Calculated properties

methylated amorphous SiO2 (a model of SiOCH), with 2.8 Si-CH3 and 1.4 OH per nm², reaction O-H* + RuCp2 → O-Ru(C5H5)* + CpH (RuCp2 = bis(cyclopentadienyl)ruthenium) at a full inhibitor layer of butylphosphonic acid (bound by BuPO3H2 + OH* → PC4H10O3* + H2O; 0.7 per nm²), 1.45 nm² cell by HSE06-D3(BJ)//r2SCAN+rVV10 (remark: not checked against measurements; one patch of a glass that a learned potential made; the slab may have a lower form) → transition-state energy (relative to the separated reactants) 1.96 eV, activation barrier (from the adsorbed state) 2.81 eV, shift of the transition-state energy by the inhibitor (inhibited less uninhibited surface, each at its best site) 0.50 eV, reaction energy (from the separated reactants to the adsorbed products) 1.23 eV, reaction energy (from the separated reactants to the separated products) 2.61 eV
monoclinic HfO2 (space group P21/c), interstitial Cu, charge 0, spin 1/2, about C1 symmetry, nucleus: Hf with 7 O at 2.04 to 2.29 Å, 4.29 Å from the atom with the most spin by HSE06 hybrid DFT (remark: hardly checked against measurements for such a metal; this charge is never the stable one; the orbital term is left out, and may be large; the isotropic part lacks core polarization) → isotropic ¹⁷⁷Hf hyperfine coupling a 42.1 MHz, axial ¹⁷⁷Hf hyperfine coupling b (A∥ = a + 2b) 1.20 MHz